First-principles data

α-Tb / SevenNet-0 (machine-learned potential) / lowest optical phonon at the zone centre (negative if imaginary): 41.65 cm⁻¹
SiZrO4 in R-3m / PBE0@PBE / calculated smallest direct gap: 4.030 eV